First-principles data

We ran r²SCAN on the (111) surface of Hf3TaRu4 (P4/mmm) and found that its work function Φ is 4.0 eV.
When a (010)-oriented surface of OsTaTi4 (C2/m, monoclinic) is calculated with r²SCAN, the work function Φ is 4.5 eV.
When a (210)-oriented surface of HfSiW (Pnma, orthorhombic) is calculated with r2SCAN+rVV10, the work function Φ is 4.6 eV.
When a (111)-oriented surface of auricupride (AuCu3) is calculated with r²SCAN, the work function Φ is 4.9 eV.
When a (60-1)-oriented surface of vanadium(IV) oxide(B) (C2/m, monoclinic) is calculated with r²SCAN, the work function Φ is 5.0 eV. In experiments on VO2 (P21/c), the work function is 4.81 eV.
We ran r²SCAN on a (102)-oriented surface of CoGa5Ti (P4/mmm, tetragonal) (spin-unpolarized) and found that its work function Φ is 4.4 eV.
We ran r²SCAN on a (001)-oriented surface of Hf3OZr (P-1, triclinic) and found that its work function Φ is 4.3 eV.
When the (10-1) surface of La2RhAu (P21/m) is calculated with r²SCAN, the work function Φ is 3.0 eV.